Calculated properties

Compound  Space group  Case  Functional  Result
Sc4O3N2  Cmcm  (001) surface  DFT (r2SCAN)  surface energy 1.07 J/m2
Ti3(BO3)4  R-3  -  r2SCAN+rVV10  formation energy -2.85 eV/atom
CaZnZrF8  I-4  -  hybrid DFT (HSE06)  volume 13.9 Å³/atom
NiGaSi  F-43m  -  DFT (r2SCAN)  density 6.26 g/cm³; energy above competing phases 24 meV/atom; cohesive energy 4.40 eV/atom; states at Fermi level 0.30 per eV per atom